DFT results

crystal; space group; system; functional; a_iso(¹¹B) [MHz]; axial part b of the boron-11 hyperfine tensor (where A∥ = a + 2b) [MHz]; ¹¹B nuclear quadrupole coupling eQV_zz/h [MHz]; local spin population from Voronoi analysis [electrons]
BN; F-43m; vanadium (V, which isn't a vacancy) on B's site, charge 0, spin 1, about Td symmetry, nucleus: B with 4 N at 1.56 to 1.57 Å, 4.42 Å from the atom with the most spin, mean of 12 alike; DD-PBE0 on HSE06 geometries; -0.02; 0.27; 0.02; 0.000